DFT-r2SCAN run on Al3Sc intermetallic (Pm-3m, cubic), zirconium substitutional on scandium (remark: not checked against measurements) finished: relative formation energy of Zr (most stable site = 0) under extreme Al-rich conditions, at which a native defect forms at no energy cost = 0.00 eV, relative formation energy of Zr (most stable site = 0) under extreme Sc-rich conditions, at which a native defect forms at no energy cost = 0.00 eV, defect formation energy relative to the lowest-energy Zr site, with chemical potentials halfway between their extremes = 0.00 eV
DFT-r2SCAN run on cobalt silicide (CoSi2) (Fm-3m, cubic), interstitial zirconium atom (remark: not checked against measurements) finished: relative formation energy of Zr (most stable site = 0) under extreme Co-rich conditions, at which a native defect forms at no energy cost = 0.21 eV, relative formation energy of Zr (most stable site = 0) under extreme Si-rich conditions, at which a native defect forms at no energy cost = 0.00 eV, defect formation energy relative to the lowest-energy Zr site, with chemical potentials halfway between their extremes = 0.00 eV
DFT-PBEsol run on nickel silicide (NiSi) (Pnma, orthorhombic), zirconium substitutional on silicon (remark: not checked against measurements) finished: relative formation energy of Zr (most stable site = 0) under extreme Ni-rich conditions, at which a native defect forms at no energy cost = 0.00 eV, relative formation energy of Zr (most stable site = 0) under extreme Si-rich conditions, at which a native defect forms at no energy cost = 1.42 eV, defect formation energy relative to the lowest-energy Zr site, with chemical potentials halfway between their extremes = 0.00 eV
RPBE run on cobalt silicide (CoSi) (P213, cubic), zirconium substitutional on silicon (remark: not checked against measurements) finished: relative formation energy of Zr (most stable site = 0) under extreme Co-rich conditions, at which a native defect forms at no energy cost = 0.00 eV, relative formation energy of Zr (most stable site = 0) under extreme Si-rich conditions, at which a native defect forms at no energy cost = 0.00 eV, defect formation energy relative to the lowest-energy Zr site, with chemical potentials halfway between their extremes = 0.00 eV